Simulation summary

4H-silicon carbide, S–N defect pair (S_C–Nᵢ), 4H structure, charge state +1, at the carbon site coordinated by 4 silicon atoms at 1.88 to 1.90 Å by DFT (r2SCAN) (remark: such values missed their lab check) -> initial-state C 1s core-level shift ΔE_B with respect to the perfect crystal for the atom at 3.5 Å from the defect centre 0.18 eV, initial-state C 1s core-level shift ΔE_B with respect to the perfect crystal for the atom at 4.0 Å from the defect centre 0.65 eV, C 1s binding energy shift from the defect-free crystal in the initial-state approximation, for one atom 4.2 Å from the defect centre (lower value of 2 site types at this distance) 0.17 eV, C 1s BE(defective) − BE(pristine), initial state only, single atom, higher-valued of 2 kinds of site at 4.2 Å from the defect centre 0.61 eV